Computed values

Compound; Case; Method; Remark; Increase in s-electron count within the atomic sphere relative to the same atom without the defect
amorphous In-Ga-Zn oxide (In:Ga:Zn = 1:1:2); "In atom (with a share of the trapped electrons; neighbours O at 2.12, 2.35 and 2.44 Å; nearest metal Zn at 2.85 Å; 2.89 Å from the defect) at interstitial H (charge -1; as a hydroxyl; nearest metals Zn at 2.3 Å, Zn at 2.5 Å, Zn at 2.6 Å, In at 2.9 Å and Zn at 2.9 Å)"; r2SCAN meta-GGA; "a learned potential made the glass; it may ionize in a larger cell; metals trap two of the electrons, and in HSE06 such forms are almost never as stable as charge +1; includes a lasting rearrangement of the glass"; 0.30
amorphous In-Ga oxide (In:Ga = 3:1); "In atom (with a share of the trapped electrons; neighbours O at 2.06, 2.13, 2.23 and 2.27 Å; nearest metal In at 2.71 Å; 2.03 Å from the defect) at an O vacancy holding one H (charge -1; as H on metal; the missing O was bonded to 2 In and 1 Ga; nearest metals In at 2.0 Å, In at 2.0 Å, In at 3.4 Å, In at 3.4 Å and In at 3.5 Å)"; r2SCAN meta-GGA; "a learned potential made the glass; metals trap two of the electrons, and in HSE06 such forms are almost never as stable as charge +1"; 0.07
In-Ga-Zn oxide (amorphous, 2:2:1 metal atomic ratio); "Zn atom (with a share of the trapped electrons; neighbours O at 1.92, 1.96 and 2.33 Å; nearest metal In at 2.61 Å; 2.41 Å from the defect) at interstitial H (charge -1; as a hydroxyl; nearest metals Zn at 2.4 Å, In at 2.7 Å, In at 2.8 Å, Ga at 2.9 Å and In at 3.1 Å)"; r2SCAN meta-GGA; "a learned potential made the glass; metals trap two of the electrons, and in HSE06 such forms are almost never as stable as charge +1"; 0.05
amorphous oxide of In and Zn in the atomic ratio 2:1; "Zn atom (with a share of the trapped electrons; neighbours O at 2.02, 2.04 and 2.11 Å; nearest metal In at 2.65 Å; 3.28 Å from the defect) at interstitial H (charge -1; as a hydroxyl; nearest metals In at 2.5 Å, Zn at 2.6 Å, In at 2.7 Å, In at 2.9 Å and In at 2.9 Å)"; r2SCAN meta-GGA; "a learned potential made the glass; it may ionize in a larger cell; metals trap two of the electrons, and in HSE06 such forms are almost never as stable as charge +1; includes a lasting rearrangement of the glass"; 0.05
In-Ga-Zn oxide (amorphous, 1:3:2 metal atomic ratio); "Ga atom (with a share of the trapped electrons; neighbours O at 1.98, 1.99 and 2.02 Å; nearest metal Zn at 2.50 Å; 1.62 Å from the defect) at an O vacancy holding one H (charge -1; as H on metal; the missing O was bonded to 1 In, 1 Ga and 2 Zn; nearest metals Zn at 1.4 Å, Ga at 1.6 Å, Zn at 2.3 Å, In at 2.4 Å and Ga at 3.4 Å)"; r2SCAN meta-GGA; "a learned potential made the glass; it may ionize in a larger cell; metals trap two of the electrons, and in HSE06 such forms are almost never as stable as charge +1"; 0.21
amorphous Ga2O3 (a-Ga2O3); "Ga atom (with a share of the trapped electrons; neighbours O at 1.86, 1.93 and 2.11 Å; H at 2.04 Å; nearest metal Ga at 2.44 Å; 1.5 Å from the defect) at an O vacancy holding one H (charge -1; as H on metal; the missing O was bonded to 3 Ga; nearest metals Ga at 1.5 Å, Ga at 1.7 Å, Ga at 2.2 Å, Ga at 2.9 Å and Ga at 3.4 Å)"; r2SCAN meta-GGA; "a learned potential made the glass; metals trap two of the electrons, and in HSE06 such forms are almost never as stable as charge +1; includes a lasting rearrangement of the glass"; 0.17
a-InGaZnO4 (low density, 5.53 g/cc); "Ga atom (with a share of the trapped electrons; neighbours O at 1.84, 1.85 and 1.89 Å; nearest metal Zn at 2.57 Å; 1.68 Å from the defect) at an O vacancy (charge 0; the missing O was bonded to 1 In, 1 Ga and 1 Zn; nearest metals Zn at 1.4 Å, Ga at 1.7 Å, In at 1.9 Å, Zn at 2.8 Å and Zn at 3.4 Å)"; r2SCAN meta-GGA; a learned potential made the glass; 0.06
In-Ga-Zn oxide (amorphous, 1:4:1 metal atomic ratio); "In atom (with a share of the trapped electrons; neighbours O at 2.13, 2.25, 2.43 and 2.45 Å; nearest metal Zn at 2.62 Å; 3.02 Å from the defect) at interstitial H (charge -1; as a hydroxyl; nearest metals Ga at 2.4 Å, Zn at 2.5 Å, Zn at 2.5 Å, Ga at 2.8 Å and In at 3.0 Å)"; r2SCAN meta-GGA; "a learned potential made the glass; it may ionize in a larger cell; metals trap two of the electrons, and in HSE06 such forms are almost never as stable as charge +1"; 0.25